Relaxed structures from a DFT study of SiHCl2 adsorbed on Ni/Si-terminated NiSi(111) precovered with 1.7 CH2CHCH2 per nm²

They can include metastable forms and reference structures, such as a clean host or a free molecule. Learned potentials proposed many of the starting structures, and made any amorphous part.

A slab (C6Cl2H11Ni42Si49), relaxed in rev-vdW-DF2 with the first 51 atoms held:
110
Lattice="12.2077 0 0 -3.6401 9.4845 0 0 0 25" pbc="T T F"
Si 10.925 0.632 6
Si 5.643 3.794 6
Si 0.36 6.955 6
Ni 10.224 2.833 6.214
Ni 4.942 5.995 6.214
Ni -0.341 9.156 6.214
Si 5.426 0.475 6.349
Si 0.144 3.637 6.349
Si 7.069 6.798 6.349
Si 1.746 1.488 6.425
Si 8.671 4.65 6.425
Si 3.389 7.811 6.425
Ni 3.874 2.291 6.56
Ni -1.409 5.453 6.56
Ni 5.516 8.614 6.56
Si 8.455 1.331 6.774
Si 3.172 4.492 6.774
Si -2.11 7.654 6.774
Ni 6.365 2.25 7.511
Ni 1.083 5.412 7.511
Ni 8.008 8.573 7.511
Ni -0.119 1.743 7.78
Ni 6.806 4.905 7.78
Ni 1.523 8.066 7.78
Si 9.998 2.662 8.517
Si 4.716 5.824 8.517
Si -0.567 8.985 8.517
Ni 2.372 1.702 8.731
Ni 9.297 4.863 8.731
Ni 4.015 8.025 8.731
Si 6.102 0.357 8.942
Si 4.499 2.505 8.866
Si 0.82 3.518 8.942
Si -0.783 5.667 8.866
Si 7.745 6.68 8.942
Si 6.142 8.828 8.866
Ni 8.229 1.16 9.077
Ni 2.947 4.321 9.077
Ni -2.336 7.483 9.077
Si 0.603 0.2 9.291
Si 7.528 3.361 9.291
Si 2.246 6.522 9.291
Ni 10.721 1.119 10.028
Ni 5.438 4.28 10.028
Ni 0.156 7.441 10.028
Ni 4.236 0.612 10.296
Ni -1.046 3.773 10.296
Ni 5.879 6.934 10.296
Si 2.147 1.531 11.033
Si 9.072 4.692 11.033
Si 3.789 7.854 11.033
Ni 6.722 0.585 11.235
Ni 1.447 3.749 11.26
Ni 8.345 6.885 11.253
Si 8.857 1.358 11.414
Si 3.592 4.533 11.411
Si -0.115 5.549 11.437
Si -1.722 7.662 11.426
Si 6.829 8.71 11.446
Si 5.191 2.38 11.467
Ni 0.418 0.021 11.576
Ni 7.325 3.177 11.579
Ni 2.041 6.337 11.592
Si -0.291 2.242 11.712
Si 1.372 8.56 11.728
Si 6.578 5.392 11.843
Ni 9.724 3.11 12.591
Ni 4.489 6.321 12.634
Ni -0.789 9.409 12.582
Ni 3.289 2.567 12.82
Ni -2.004 5.765 12.825
Ni 4.927 8.996 12.813
Si 6.547 0.311 13.647
Si 1.233 3.381 13.641
Ni 0.46 5.593 13.648
Si 8.188 6.617 13.613
Ni 7.541 8.885 13.644
Ni 5.784 2.534 13.691
Ni -0.538 1.907 13.843
Si 4.179 4.334 13.931
Ni 1.215 8.134 13.86
Si 1.086 0.421 14.025
Si 7.911 3.541 14.004
Si 2.56 6.308 13.985
Si -0.947 7.42 14.041
Si 9.601 1.096 14.109
Ni 6.323 5.149 14.108
Si 4.177 0.908 14.243
Si 5.832 7.509 14.216
Si -1.208 4.109 14.265
C 1.931 0.063 15.759
C 8.946 1.692 15.822
C 8.757 3.215 15.762
H 6.274 4.937 15.777
C -1.546 8.019 15.777
C 3.258 0.821 15.929
C 10.064 4.005 15.942
H -2.499 7.534 16.032
H 7.996 1.19 16.061
H 3.073 1.866 16.233
Si 5.875 6.415 16.221
H 9.844 5.041 16.251
H 1.213 0.385 16.535
H 8.02 3.546 16.517
H -0.792 7.701 16.521
H 9.687 1.404 16.59
H 3.886 0.352 16.706
H 10.695 3.551 16.727
Cl 4.158 6.085 17.342
Cl 7.413 6.848 17.554

A slab (C6Cl2H11Ni42Si49), relaxed in rev-vdW-DF2 with the first 51 atoms held:
110
Lattice="12.2077 0 0 -3.6401 9.4845 0 0 0 25" pbc="T T F"
Si 10.925 0.632 6
Si 5.643 3.794 6
Si 0.36 6.955 6
Ni 10.224 2.833 6.214
Ni 4.942 5.995 6.214
Ni -0.341 9.156 6.214
Si 5.426 0.475 6.349
Si 0.144 3.637 6.349
Si 7.069 6.798 6.349
Si 1.746 1.488 6.425
Si 8.671 4.65 6.425
Si 3.389 7.811 6.425
Ni 3.874 2.291 6.56
Ni -1.409 5.453 6.56
Ni 5.516 8.614 6.56
Si 8.455 1.331 6.774
Si 3.172 4.492 6.774
Si -2.11 7.654 6.774
Ni 6.365 2.25 7.511
Ni 1.083 5.412 7.511
Ni 8.008 8.573 7.511
Ni -0.119 1.743 7.78
Ni 6.806 4.905 7.78
Ni 1.523 8.066 7.78
Si 9.998 2.662 8.517
Si 4.716 5.824 8.517
Si -0.567 8.985 8.517
Ni 2.372 1.702 8.731
Ni 9.297 4.863 8.731
Ni 4.015 8.025 8.731
Si 6.102 0.357 8.942
Si 4.499 2.505 8.866
Si 0.82 3.518 8.942
Si -0.783 5.667 8.866
Si 7.745 6.68 8.942
Si 6.142 8.828 8.866
Ni 8.229 1.16 9.077
Ni 2.947 4.321 9.077
Ni -2.336 7.483 9.077
Si 0.603 0.2 9.291
Si 7.528 3.361 9.291
Si 2.246 6.522 9.291
Ni 10.721 1.119 10.028
Ni 5.438 4.28 10.028
Ni 0.156 7.441 10.028
Ni 4.236 0.612 10.296
Ni -1.046 3.773 10.296
Ni 5.879 6.934 10.296
Si 2.147 1.531 11.033
Si 9.072 4.692 11.033
Si 3.789 7.854 11.033
Ni 6.724 0.578 11.236
Ni 1.446 3.746 11.268
Ni 8.352 6.897 11.264
Si 8.852 1.339 11.432
Si 3.598 4.509 11.434
Si -0.111 5.548 11.431
Si -1.717 7.654 11.434
Si 5.199 2.375 11.492
Si 6.829 8.706 11.457
Ni 0.418 0.016 11.577
Ni 7.328 3.183 11.598
Ni 2.044 6.33 11.581
Si -0.291 2.236 11.713
Si 6.599 5.393 11.749
Si 1.374 8.556 11.73
Ni 9.733 3.094 12.589
Ni 4.478 6.305 12.599
Ni -0.787 9.401 12.58
Ni 3.295 2.572 12.829
Ni -1.996 5.749 12.825
Ni 4.954 8.946 12.839
Si 1.24 3.36 13.649
Ni 0.476 5.577 13.635
Si 8.178 6.546 13.647
Si 6.565 0.297 13.652
Ni 5.798 2.53 13.72
Ni 7.525 8.831 13.652
Ni -0.533 1.878 13.839
Ni 6.341 5.08 13.899
Ni 1.228 8.12 13.861
Si 1.069 0.369 14.031
Si 7.943 3.557 14.035
Si 4.217 4.332 14.006
Si 2.58 6.292 13.965
Si -0.932 7.399 14.038
Si 9.602 1.066 14.114
Si 4.186 0.904 14.239
Si 5.851 7.335 14.245
Si -1.185 4.09 14.258
C 1.942 0.032 15.759
C 8.969 1.697 15.83
C 8.794 3.222 15.773
C -1.522 7.99 15.78
C 3.262 0.802 15.923
C 10.109 3.999 15.945
H -2.47 7.497 16.041
H 8.016 1.208 16.082
H 3.07 1.845 16.226
H 9.901 5.037 16.252
H 1.224 0.35 16.537
H 8.063 3.559 16.53
H -0.761 7.68 16.521
H 9.713 1.407 16.595
Si 5.578 7.286 16.582
H 3.894 0.339 16.701
H 10.743 3.541 16.724
H 5.309 8.592 17.247
Cl 4.059 6.028 17.263
Cl 7.357 6.599 17.439

A slab (C6Cl2H11Ni42Si49), relaxed in rev-vdW-DF2 with the first 51 atoms held:
110
Lattice="12.2077 0 0 -3.6401 9.4845 0 0 0 25" pbc="T T F"
Si 10.925 0.632 6
Si 5.643 3.794 6
Si 0.36 6.955 6
Ni 10.224 2.833 6.214
Ni 4.942 5.995 6.214
Ni -0.341 9.156 6.214
Si 5.426 0.475 6.349
Si 0.144 3.637 6.349
Si 7.069 6.798 6.349
Si 1.746 1.488 6.425
Si 8.671 4.65 6.425
Si 3.389 7.811 6.425
Ni 3.874 2.291 6.56
Ni -1.409 5.453 6.56
Ni 5.516 8.614 6.56
Si 8.455 1.331 6.774
Si 3.172 4.492 6.774
Si -2.11 7.654 6.774
Ni 6.365 2.25 7.511
Ni 1.083 5.412 7.511
Ni 8.008 8.573 7.511
Ni -0.119 1.743 7.78
Ni 6.806 4.905 7.78
Ni 1.523 8.066 7.78
Si 9.998 2.662 8.517
Si 4.716 5.824 8.517
Si -0.567 8.985 8.517
Ni 2.372 1.702 8.731
Ni 9.297 4.863 8.731
Ni 4.015 8.025 8.731
Si 6.102 0.357 8.942
Si 4.499 2.505 8.866
Si 0.82 3.518 8.942
Si -0.783 5.667 8.866
Si 7.745 6.68 8.942
Si 6.142 8.828 8.866
Ni 8.229 1.16 9.077
Ni 2.947 4.321 9.077
Ni -2.336 7.483 9.077
Si 0.603 0.2 9.291
Si 7.528 3.361 9.291
Si 2.246 6.522 9.291
Ni 10.721 1.119 10.028
Ni 5.438 4.28 10.028
Ni 0.156 7.441 10.028
Ni 4.236 0.612 10.296
Ni -1.046 3.773 10.296
Ni 5.879 6.934 10.296
Si 2.147 1.531 11.033
Si 9.072 4.692 11.033
Si 3.789 7.854 11.033
Ni 6.724 0.578 11.234
Ni 1.445 3.745 11.267
Ni 8.351 6.898 11.266
Si 8.852 1.341 11.431
Si 3.597 4.503 11.436
Si -0.109 5.547 11.432
Si -1.717 7.652 11.435
Si 5.2 2.374 11.493
Si 6.829 8.707 11.452
Ni 0.42 0.015 11.575
Ni 7.328 3.183 11.599
Ni 2.046 6.327 11.582
Si -0.29 2.235 11.712
Si 1.375 8.556 11.729
Si 6.601 5.394 11.752
Ni 9.734 3.094 12.588
Ni 4.482 6.3 12.588
Ni -0.788 9.4 12.579
Ni 3.296 2.572 12.832
Ni -1.996 5.747 12.825
Ni 4.952 8.947 12.833
Si 1.241 3.359 13.649
Ni 0.482 5.576 13.636
Si 8.176 6.548 13.65
Ni 7.522 8.828 13.644
Si 6.565 0.289 13.652
Ni 5.801 2.524 13.722
Ni -0.532 1.876 13.838
Ni 6.348 5.08 13.904
Ni 1.223 8.117 13.856
Si 1.069 0.367 14.029
Si 7.945 3.549 14.038
Si 4.222 4.332 14.011
Si 2.59 6.3 13.972
Si -0.933 7.394 14.041
Si 9.604 1.063 14.11
Si 4.185 0.899 14.239
Si 5.836 7.34 14.239
Si -1.181 4.09 14.256
C 1.937 0.026 15.758
C 8.982 1.687 15.826
C 8.804 3.211 15.774
C -1.53 7.984 15.782
C 3.261 0.791 15.924
C 10.116 3.993 15.945
H -2.483 7.494 16.039
H 8.032 1.195 16.08
H 3.072 1.834 16.231
H 9.908 5.031 16.255
H 1.219 0.346 16.535
H 8.073 3.54 16.535
Si 5.411 7.132 16.549
H -0.774 7.673 16.526
H 9.726 1.389 16.587
H 3.893 0.324 16.699
H 10.752 3.536 16.723
H 5.234 5.746 17.067
Cl 3.717 8.166 17.206
Cl 7.061 7.901 17.577

A slab (C6Cl2H11Ni42Si49), relaxed in rev-vdW-DF2 with the first 51 atoms held:
110
Lattice="12.2077 0 0 -3.6401 9.4845 0 0 0 25" pbc="T T F"
Si 10.925 0.632 6
Si 5.643 3.794 6
Si 0.36 6.955 6
Ni 10.224 2.833 6.214
Ni 4.942 5.995 6.214
Ni -0.341 9.156 6.214
Si 5.426 0.475 6.349
Si 0.144 3.637 6.349
Si 7.069 6.798 6.349
Si 1.746 1.488 6.425
Si 8.671 4.65 6.425
Si 3.389 7.811 6.425
Ni 3.874 2.291 6.56
Ni -1.409 5.453 6.56
Ni 5.516 8.614 6.56
Si 8.455 1.331 6.774
Si 3.172 4.492 6.774
Si -2.11 7.654 6.774
Ni 6.365 2.25 7.511
Ni 1.083 5.412 7.511
Ni 8.008 8.573 7.511
Ni -0.119 1.743 7.78
Ni 6.806 4.905 7.78
Ni 1.523 8.066 7.78
Si 9.998 2.662 8.517
Si 4.716 5.824 8.517
Si -0.567 8.985 8.517
Ni 2.372 1.702 8.731
Ni 9.297 4.863 8.731
Ni 4.015 8.025 8.731
Si 6.102 0.357 8.942
Si 4.499 2.505 8.866
Si 0.82 3.518 8.942
Si -0.783 5.667 8.866
Si 7.745 6.68 8.942
Si 6.142 8.828 8.866
Ni 8.229 1.16 9.077
Ni 2.947 4.321 9.077
Ni -2.336 7.483 9.077
Si 0.603 0.2 9.291
Si 7.528 3.361 9.291
Si 2.246 6.522 9.291
Ni 10.721 1.119 10.028
Ni 5.438 4.28 10.028
Ni 0.156 7.441 10.028
Ni 4.236 0.612 10.296
Ni -1.046 3.773 10.296
Ni 5.879 6.934 10.296
Si 2.147 1.531 11.033
Si 9.072 4.692 11.033
Si 3.789 7.854 11.033
Ni 6.727 0.589 11.196
Ni 1.439 3.748 11.278
Ni 8.353 6.902 11.286
Si 8.85 1.345 11.409
Si 3.584 4.492 11.432
Si -0.119 5.553 11.406
Si 6.83 8.709 11.443
Si 5.193 2.378 11.489
Si -1.71 7.663 11.458
Ni 0.409 0.017 11.575
Ni 7.32 3.175 11.602
Ni 2.025 6.366 11.631
Si -0.297 2.235 11.712
Si 6.61 5.388 11.756
Si 1.374 8.581 11.762
Ni 4.485 6.275 12.544
Ni 9.722 3.086 12.588
Ni -0.78 9.41 12.592
Ni 3.297 2.557 12.83
Ni -1.971 5.749 12.829
Ni 4.952 8.943 12.796
Si 6.591 0.348 13.56
Ni 0.446 5.507 13.611
Ni 5.787 2.509 13.739
Si 1.222 3.298 13.653
Si 8.202 6.506 13.668
Ni 7.5 8.784 13.665
Ni -0.552 1.835 13.829
Ni 6.341 5.088 13.925
Si 2.582 5.999 13.928
Si 1.055 0.331 14.028
Si 7.937 3.548 14.036
Ni 1.437 7.995 13.954
Si 9.579 1.053 14.098
Si 4.255 4.277 14.071
Si 5.825 7.311 14.134
Si -0.82 7.412 14.063
Si 4.159 0.874 14.26
Si -1.203 4.055 14.26
C 1.901 0.009 15.761
C 8.951 1.66 15.821
C 8.779 3.187 15.777
C -1.535 7.968 15.768
C 3.203 0.812 15.929
C 10.098 3.96 15.95
H -2.495 7.462 15.96
Si 2.415 7.979 15.954
H 7.998 1.17 16.068
H 2.974 1.862 16.184
H 9.899 4.999 16.262
Cl 4.671 7.56 16.259
H 1.177 0.31 16.541
H 8.049 3.516 16.539
H 9.694 1.357 16.58
H -0.823 7.655 16.553
H 10.734 3.498 16.725
H 2.527 9.276 16.705
H 3.817 0.403 16.75
Cl 1.716 6.665 17.441

A slab (C6Cl2H11Ni42Si49), relaxed in rev-vdW-DF2 with the first 51 atoms held:
110
Lattice="12.2077 0 0 -3.6401 9.4845 0 0 0 25" pbc="T T F"
Si 10.925 0.632 6
Si 5.643 3.794 6
Si 0.36 6.955 6
Ni 10.224 2.833 6.214
Ni 4.942 5.995 6.214
Ni -0.341 9.156 6.214
Si 5.426 0.475 6.349
Si 0.144 3.637 6.349
Si 7.069 6.798 6.349
Si 1.746 1.488 6.425
Si 8.671 4.65 6.425
Si 3.389 7.811 6.425
Ni 3.874 2.291 6.56
Ni -1.409 5.453 6.56
Ni 5.516 8.614 6.56
Si 8.455 1.331 6.774
Si 3.172 4.492 6.774
Si -2.11 7.654 6.774
Ni 6.365 2.25 7.511
Ni 1.083 5.412 7.511
Ni 8.008 8.573 7.511
Ni -0.119 1.743 7.78
Ni 6.806 4.905 7.78
Ni 1.523 8.066 7.78
Si 9.998 2.662 8.517
Si 4.716 5.824 8.517
Si -0.567 8.985 8.517
Ni 2.372 1.702 8.731
Ni 9.297 4.863 8.731
Ni 4.015 8.025 8.731
Si 6.102 0.357 8.942
Si 4.499 2.505 8.866
Si 0.82 3.518 8.942
Si -0.783 5.667 8.866
Si 7.745 6.68 8.942
Si 6.142 8.828 8.866
Ni 8.229 1.16 9.077
Ni 2.947 4.321 9.077
Ni -2.336 7.483 9.077
Si 0.603 0.2 9.291
Si 7.528 3.361 9.291
Si 2.246 6.522 9.291
Ni 10.721 1.119 10.028
Ni 5.438 4.28 10.028
Ni 0.156 7.441 10.028
Ni 4.236 0.612 10.296
Ni -1.046 3.773 10.296
Ni 5.879 6.934 10.296
Si 2.147 1.531 11.033
Si 9.072 4.692 11.033
Si 3.789 7.854 11.033
Ni 6.724 0.578 11.236
Ni 1.446 3.746 11.268
Ni 8.352 6.897 11.264
Si 8.852 1.339 11.432
Si 3.599 4.509 11.435
Si -0.11 5.548 11.431
Si -1.717 7.654 11.434
Si 5.199 2.375 11.492
Si 6.83 8.706 11.457
Ni 0.419 0.016 11.577
Ni 7.328 3.182 11.598
Ni 2.044 6.329 11.581
Si -0.29 2.235 11.712
Si 6.599 5.393 11.749
Si 1.374 8.556 11.73
Ni 9.734 3.093 12.588
Ni 4.478 6.305 12.6
Ni -0.787 9.4 12.579
Ni 3.295 2.572 12.829
Ni -1.996 5.748 12.825
Ni 4.955 8.945 12.839
Si 1.241 3.359 13.649
Ni 0.476 5.575 13.635
Si 8.179 6.545 13.646
Si 6.565 0.295 13.652
Ni 5.798 2.528 13.72
Ni 7.526 8.83 13.652
Ni -0.532 1.876 13.839
Ni 6.341 5.079 13.899
Ni 1.228 8.118 13.86
Si 1.071 0.368 14.031
Si 7.943 3.556 14.035
Si 4.217 4.331 14.008
Si 2.58 6.29 13.965
Si -0.932 7.398 14.039
Si 9.604 1.065 14.113
Si 4.186 0.902 14.239
Si 5.853 7.335 14.245
Si -1.185 4.088 14.258
C 1.942 0.03 15.759
C 8.97 1.695 15.829
C 8.794 3.219 15.772
C -1.523 7.987 15.78
C 3.264 0.798 15.924
C 10.11 3.996 15.945
H -2.473 7.495 16.04
H 8.017 1.205 16.081
H 3.073 1.841 16.229
H 9.902 5.034 16.254
H 1.226 0.349 16.538
H 8.063 3.557 16.529
H -0.763 7.677 16.521
H 9.713 1.405 16.593
Si 5.589 7.288 16.582
H 3.896 0.333 16.7
H 10.743 3.537 16.723
Cl 4.022 6.089 17.262
H 5.372 8.603 17.252
Cl 7.343 6.533 17.434
